| compound | space group | case | method | remark | result |
|---|---|---|---|---|---|
| silver sulfide (Ag2S3) | Fdd2, no. 43 | (100) surface plane, 12.0 Å film | PBEsol+D3 | - | electron affinity (EA) 4.4 eV |
| Ga2S3 (gallium(III) sulfide) | I41md, no. 109 | Al substituting for Ga (AlGa), 1 in 16 | PET-OMat-S (machine-learned potential) | - | energy of substitution -1.0 eV |
| BaGaAl | P4/nmm | (100) surface, 6.7 Å film | rSCAN | doubtful: it includes the strain energy of another functional's geometry | γ_surf 0.7 J m⁻² |
| TiTaWRu | P4mm | (110) surface, 13.3 Å film | DFT-PBEsol | - | work function φ 4.6 eV |
| barium magnesium silicide (BaMg2Si2) | I4/mmm, no. 139 | Li substituting for Mg (LiMg), 1 in 10 | DFT-r2SCAN | - | density of states N(E) averaged over approximately EF ± 0.4 eV 0.210 states/eV per atom |
| LaYFe2CGe2 | Cm | neutral H interstitial, 28-atom cell | DFT-r2SCAN | - | largest displacement of a host atom 0.115 angstrom |
| Pt5Ag4 | I4/mmm | (100) surface, 8.5 Å film | DFT-HSE06 | - | work function φ 4.8 eV |
| Au6Cu3Ga2 intermetallic | P-1, no. 2 | neutral Au-on-Ga antisite defect (AuGa), 33-atom cell, from the pure elements | DFT-HSE06 | doubtful: it includes the strain energy of another functional's geometry | formation enthalpy 0.6 eV |